Simulation summary

(111) surface of TiN with a full oxygen overlayer where the next nitrogen layer would lie and hydrogen on every third oxygen atom, Al atom (bonded to 3 C, and to O of the surface) of intact adsorbed AlMe3, coverage 1.08 × 10¹⁴ cm⁻² by RPBE ΔSCF on r2SCAN+rVV10 geometries (remark: not checked against measurements; an idealized termination) -> core-level Al 2p3/2 binding-energy shift (relative to Al bonded to 3 C in gaseous AlMe3, after adding the adsorbate-free surface's work function) -3.24 eV
bare Ru(0001), ordered monolayer of the phosphonic acid C10H6F17O3P (R-PO(OH)2 → RPO3* + H2, R = 1H,1H,2H,2H-perfluorodecyl), 3.17 molecules per nm², 2 per cell by BEEF-vdW on rev-vdW-DF2 geometries (remark: not checked against measurements) -> average reaction energy per adsorbate (uncoated surface and gas as reference, negative = favourable) -2.30 eV, work function of the surface without the monolayer 5.24 eV
extra Ru atom in H-free amorphous silicon oxycarbide with 9% C, charge state q = -1, electron chemical potential at midgap, average over the cells' most stable sites by PBEsol on r2SCAN geometries (remark: not checked against measurements; the glass is a bond-switching model) -> dissolution energy relative to bulk Ru 4.41 eV, solution energy with a gas-phase Ru atom as reference -3.36 eV
SiMe4 adsorbed on fluorinated α-Al2O3(0001), with 15.3 bridging F per nm², intact molecule, surface coverage 0.73 nm^-2 by RPBE-D3//r2SCAN+rVV10 (remark: not checked against measurements) -> adsorption energy (negative if bound) -0.33 eV
pristine Ir(111), surface Ir atom (bonded to 9 Ir, and to S of the adsorbate; 0.1 Å above the adsorbate-free surface's top heavy atom) beside intact adsorbed H2S, coverage 0.98 × 10¹⁴ cm⁻² by r2SCAN on r2SCAN+rVV10 geometries (remark: at best metastable, as a reacted form is lower) -> Bader effective charge of iridium in the ground state -0.01 e, Ir Bader charge (core-hole state, incl. hole charge) -0.16 e
hexagonal tantalum nitride (P-6m2, hexagonal), vacancy-mediated migration of Ag, substitutional on the Ta site, paired with V_Ta by DFT-r2SCAN (remark: not checked against measurements) -> binding energy of the solute–vacancy pair (positive values mean binding) 0.78 eV
hydroxylated monoclinic HfO2(-111), with 2.3 terminal OH and 2.3 bridging OH per nm², band of the rock of CH3 bonded to N (the 3rd highest in wavenumber of 3 such; 2 modes per cell) at the reacting site after the step O-H* + SiMe2(NMe2)2 → O-SiMe2(NMe2)* + HNMe2, 1.3 nm² cell by rev-vdW-DF2 (remark: not checked against measurements; the product may have lower forms) -> IR intensity per cell with the field normal to the surface 1.3 km/mol
an adlayer of Al(CH3) on Al-terminated θ-CuAl2(001), 1.46 nm² cell by rev-vdW-DF2 (remark: not checked against measurements; the surface itself rearranges) -> integral formation energy per adsorbate at 5.5 nm⁻², Al(s)/CH4(g)/H2(g) references 0.03 eV, integral formation energy per adsorbate at 6.8 nm⁻², Al(s)/CH4(g)/H2(g) references 0.11 eV, integral formation energy per adsorbate at 8.2 nm⁻², Al(s)/CH4(g)/H2(g) references 0.23 eV, integral formation energy per adsorbate at 8.9 nm⁻², Al(s)/CH4(g)/H2(g) references 0.33 eV
H⁻ formation from gaseous AlH3(C2H4) by electron-induced ion-pair dissociation, leaving AlH2(C2H4)⁺ by ωB97M-V//ωB97X-D3(BJ) (remark: not checked against measurements) -> 0 K thermochemical threshold energy 8.85 eV
wurtzite Al0.83Sc0.17N doped with 4.17% Lu on the cation sites, 0 GPa, Al38Sc8Lu2N48 quasirandom supercell, single configuration by r2SCAN+rVV10 -> crystal volume per cation-sublattice site 22.33 Å³, unit-cell c/a ratio 1.568, mean wurtzite u value 0.3877
InGaZnO4 in a low-density amorphous state at 5.24 g/cm³, O atom (bonded to 1 In, 2 Ga and 1 Zn; 2.87 Å from the defect) at an O vacancy holding one H (charge +1; as H on metal; the missing O was bonded to 1 In and 2 Zn; nearest metals Zn at 1.8 Å, In at 2.2 Å, Zn at 2.9 Å, Ga at 3.1 Å and Ga at 3.2 Å) by HSE06 on r2SCAN geometries (remark: such values missed their lab check; a learned potential made the glass) -> electric quadrupole coupling constant C_Q of the O-17 nucleus -2.84 MHz
4H-silicon carbide, Cl–vacancy defect pair (Cl_C–V_C), C(h)–C(h) pair, M = 1 μB (q = 0), M = 0 μB (q = -1) by DD-r2SCAN -> ΔQ (0/-1) 1.03 amu^½ Å, largest atom displacement on changing charge state, 0/-1 0.13 angstrom
free pair of neutral fluorine and strontium atoms, lowest electronic state located, positive if the negative end points away from Sr by scalar-relativistic r2SCAN -> electric dipole moment μ(r = 1.6 Å) 0.40 D, electric dipole moment μ(r = 1.8 Å) 1.64 D
C5H12NO2S(1+) (solvent: water), singlet, protonated at amine N and carboxyl O; ligand, in any protonation state: L-methioninate by B3LYP-D4/C-PCM with no outer waters -> harmonic frequency of the highest-energy normal mode 3687 1/cm
gaseous ReO2(OH), name: hydroxodioxorhenium by ωB97M-V//ωB97X-D3(BJ) (remark: not checked against measurements) -> ionisation energy (vertical) 9.78 eV, ionization energy (adiabatic) 9.58 eV, vertical first electron affinity 1.28 eV, adiabatic electron affinity EA_ad 1.88 eV
interstitial C at the coincidence interface of B20 CoSi(001) with Ru(0001), 1 solute per 0.96 nm², 5:15 surface unit cell match, twist angle 11.6°, Ru strain 2.5% and -1.4% by RPBE (remark: not checked against measurements; an idealized interface, with no sites tried inside the Ru; the interface was relaxed in a higher electronic state) -> most negative segregation energy from an interstitial site in bulk CoSi (negative if segregation is favoured) -3.07 eV
wurtzite AlN doped with 33.3% Sb on the cation sites, 0 GPa, Al32Sb16N48 quasirandom supercell, single configuration by DFT-PBEsol (remark: the same calculation in r2SCAN+rVV10 missed its lab check; the gap is narrow, which makes responses unsure; linear only in small fields; functionals disagree widely) -> kt² 1.9 %
bare Mo(110) surface, reaction Mo(cht)(CO)3 → Mo(cht)(CO)2* + CO* (Mo(cht)(CO)3 = tricarbonyl(cycloheptatriene)molybdenum) at a full inhibitor layer of aniline (bound by aniline → C6H6N* + ½ H2; 2.6 per nm²), less one molecule per cell,, slab cell with a surface area of 1.54 nm² by r2SCAN+rVV10 (remark: a spectator ligand has slipped on or left its metal; an unconfirmed saddle) -> net Bader charge of the reacting C atom at the TS -0.27 e
cubic tungsten (Im-3m, cubic), free-standing (110) nanofilm (thickness 4.04 nm), 18 ML thick by PBEsol + non-self-consistent spin-orbit coupling on rescaled r2SCAN geometries -> g(EF), electronic density of states per atom at the Fermi level 0.485 states/(eV atom)
Y3Ru (Pnma), r2SCAN structure, axes c < a < b by HSE06 + Boltzmann transport with a constant mean free path (remark: the same calculation in r2SCAN missed its lab check) -> Hall carrier concentration nH at 295 K (from the magnitude of the mean RH) 5.56 ×10²² cm⁻³, μ_Hall/ℓ (T = 295 K, MFP ℓ in nm) 0.306 cm²/(V s)
reaction Sc(C2H5)Cp2* → Sc(C2H4)Cp2* + H* on Al/Sc-terminated Al3Sc(111) by rev-vdW-DF2 (remark: this method missed its lab check) -> activation energy (Ea) relative to the adsorbed reactant state 0.92 eV
InGaZnO4 (R3m) doped with magnesium to 7.7×10²⁰ atoms/cm³ (6.25% of the zinc sites), crystalline, separate Ga and Zn layers, periodic dopants (q = 0), undoped r2SCAN cell, w/o SOC by LAK on r2SCAN geometries (remark: not checked against measurements) -> doping-induced valence band edge shift (aligned at the host cores) -0.036 eV, valence-band-edge spectral weight after doping 95 %, atom-projected weight of Mg at the valence band edge EV 0.1 %, ΔE_CBM (doped minus undoped, host cores aligned) 0.020 eV, Bloch character retained by the conduction band edge 100 %, Mg character of the CBM 0.2 %
GaMe3 adsorbed on bare Si(100), with buckled dimers (p(2×2)), coverage 0.85 per nm², reacted: split into GaC2H6 (on Si) and CH3 (on Si), 1 Ga-C bond opened by RPBE-D3//r2SCAN+rVV10 (remark: the same calculation in r2SCAN+rVV10 missed its lab check; other products may be lower) -> ΔE_ads, reactive, from the gas phase (exothermic < 0) -2.55 eV
a-SiO2 (4.1 OH/nm²), reaction O-H* + Hf(NO3)4 → O-Hf(NO3)3* + HNO3 at a full inhibitor layer of (dimethylamino)trimethylsilane (bound by SiMe3(NMe2) + H* → SiC3H9* + C2H7N; 2.8 per nm²), lateral cell area 1.45 nm², under 10 Pa of gas by transition-state theory on HSE06-D3(BJ)//r2SCAN+rVV10 (remark: not checked against measurements; one patch of a glass that a learned potential made; the slab has a lower form; with estimated vibrations) -> base-10 logarithm of the unimolecular rate constant from the adsorbed state in s⁻¹ at 250 °C -12.0
OH-covered bixbyite-type Y2O3(111) with 3.1 nm⁻² bridge-bonded OH, after one-for-one Cl-for-OH exchange of 2.1 OH nm⁻², reaction OH(surface) + 1/2 Cl2(g) → Cl(surface) + 1/2 O2(g) + 1/2 H2(g), A = 1.94 nm² per surface cell by RPBE//r2SCAN+rVV10 (remark: not checked against measurements) -> mean energy change of the reaction on going from zero to this coverage 0.69 eV
gas-phase dissociation Hf(NMe2)2(OH)⁻ → Hf(NMe2)(OH)⁻ + NMe2 by ωB97M-V//ωB97X-D3(BJ) (remark: not checked against measurements) -> energy change on dissociation at 0 K 3.84 eV
a-WO3 surface (4.1 OH nm⁻²) representing the native oxide of tungsten, reaction HfCp2Me2 → Hf(C5H5)2Me* + Me* (HfCp2Me2 = bis(cyclopentadienyl)dimethylhafnium), slab cell with a surface area of 1.46 nm² by r2SCAN+rVV10 (remark: one patch of a glass that a learned potential made) -> dTS(Hf–O) of the bond formed in the reaction 2.25 angstrom, dTS(C–W) of the bond formed in the reaction 2.78 angstrom, Hf–C separation at the saddle point for the bond that breaks 2.44 angstrom, TS imaginary frequency (lower bound) 72 1/cm
amorphous-phase AlF3, reaction Al* + 3 F* + 2 HNMe2(g) → Al vacancy + AlF(NMe2)2(g) + 2 HF(g) at a top Al atom (originally bonded to 5 F), A = 1.39 nm² per surface cell by r2SCAN+rVV10 (remark: this method missed its lab check on which materials etch; one site of one small amorphous model) -> overall reaction energy per removed atom 6.40 eV
porous organosilicate glass (SiCOH) with two methyl groups to three Si (modelled as Si27C18O45H54), reaction Si-O + H2 → Si-H + H-O of one molecule with one Si-O bond, at one 1.61 Å bond picked as typical, with the attacked Si bonded to 4 O, and the leaving O to 2 Si at an angle of 143° to the bond by r2SCAN on r2SCAN+rVV10 geometries (remark: barely checked against measurements; the glass is a bond-switching model; probably about 0.2 eV too low, to judge by coupled cluster on molecules) -> ΔE‡ (relative to the separated gas molecule and glass) 2.76 eV, reaction barrier measured from the molecule's most stable state beside the bond 2.78 eV
NH3 adsorbed on the clean p(2×2) Si0.5Ge0.5(100) surface with buckled dimers, intact molecule, surface coverage 0.82 nm^-2 by r2SCAN+rVV10 (remark: one random arrangement of the alloy) -> shortest N-Si bond length between adsorbate and surface 1.96 angstrom, largest adsorption-induced change in N-H bond length 0.009 angstrom
anatase TiO2 with 4 interstitial H and 1 Ti vacancy in 8 formula units, lowest arrangement found, stress-free, space group P1, the ideal anatase cell's axes a ≤ b by PBEsol on r2SCAN+rVV10 geometries (remark: not checked against measurements) -> mean Born effective charge Z*aa of Ti 6.41 e, average Z*bb(Ti) 6.02 e, site-averaged BEC of Ti along c 5.11 e, mean Born effective charge Z*aa of O -3.01 e, average Z*bb(O) -2.81 e, site-averaged BEC of O along c -2.36 e
1L-NbOBr2 in the NbOI2-type phase, biaxially strained by +2%, initialized in a polar state and then relaxed by DFT-PBEsol (remark: not checked against measurements) -> VBM energy with the top-side vacuum level set to zero -5.580 eV, energy of the conduction band bottom with the top-side vacuum level set to zero -4.686 eV